Al12CoNi2 (C2/m) | PBEsol (remark: doubtful: the cell and its end members may not have kept one structure) | E_mix (ref. Al4Co and Al4Ni, both Cmmm): 43.62 meV per atom